Calculated properties

orthorhombic LaYIrGa (Amm2, No. 38) by PBEsol -> DOS within ~0.2 eV of E_F 0.832 states/eV per atom, Fermi-surface average of v_F 3.146 10⁵ m/s, G_Hill 22.17 GPa, Hill-averaged Young's modulus 61.10 GPa, polycrystalline Poisson's ratio ν (Hill average) 0.378, polycrystalline P-wave velocity 3.604 km/s